{"compound": "CaFeSbO5", "space_group": "C2/c", "system": "(11-2) surface", "method": "r²SCAN+U", "remark": "may be polar", "surface formation energy [J/m^2]": 1.3}
{"compound": "CdGeS₂(10-14) surface", "space_group": "R-3m, No. 166", "method": "r²SCAN+rVV10", "surface formation energy [J/m^2]": 0.4}
{"compound": "NiZnAl₄(10-14) surface", "space_group": "R-3m, No. 166", "system": "non-spin-polarized", "method": "PBEsol", "surface formation energy [J/m^2]": 1.3}
{"compound": "Pt₂Ga₂Al(02-21) surface", "space_group": "P-3m1, No. 164", "method": "r²SCAN", "surface formation energy [J/m^2]": 1.2}
{"compound": "WC-type TaAs(21-31) surface", "method": "r²SCAN", "surface formation energy [J/m^2]": 1.9}
{"compound": "CoZn(001) surface", "space_group": "C222₁, No. 20", "method": "r²SCAN", "surface formation energy [J/m^2]": 1.8}
{"compound": "DyGaO3", "space_group": "R3m", "system": "(01-12) surface", "method": "r²SCAN", "remark": "may be polar", "surface formation energy [J/m^2]": 1.3}
{"compound": "CuAlGeSiAs₄(110) surface", "space_group": "I-4, No. 82", "method": "r²SCAN", "remark": "may be polar", "surface formation energy [J/m^2]": 0.8}